First-principles data

amorphous In-Ga-Zn-O (In:Ga:Zn = 1:1:4), O atom (bonded to 1 In and 3 Zn; 3.15 Å from the defect) at an O vacancy holding one H (charge -1; as H on metal; the missing O was bonded to 4 Zn; nearest metals Zn at 1.9 Å, Zn at 2.1 Å, Zn at 2.1 Å, Zn at 2.8 Å and Zn at 3.0 Å) by LAK on r2SCAN geometries (remark: such values missed their lab check; a learned potential made the glass; it may ionize in a larger cell; metals trap two of the electrons, and in HSE06 such forms are almost never as stable as charge +1; the sign means little, as η is near 1) -> ¹⁷O quadrupolar coupling constant C_Q -3.41 MHz
the reaction SiH4* + Cl* → SiH3* + HCl* on W(110) by RPBE//rev-vdW-DF2 (remark: only an estimate, as no saddle converged) -> E_act vs. separately adsorbed reactants 1.99 eV
As2Se3 (space group C2/m), Sn on Se's site, on the 4i site with 3 As neighbours at a mean 2.64 Å by DD-RSH-CAM (remark: a charge may not be stable; this method missed its lab check) -> (0/2−) CTL above the VBM 0.65 eV, (0/2−) CTL below the CBM 0.29 eV
TiCl4 adsorbed on AlN(10-10) carrying a single NH2 on every top-layer Al and a single H on every top-layer N, undissociated, 1.08 molecules/nm² by r2SCAN+rVV10 (remark: not checked against measurements) -> adsorption energy E_ads (negative = exothermic) -1.71 eV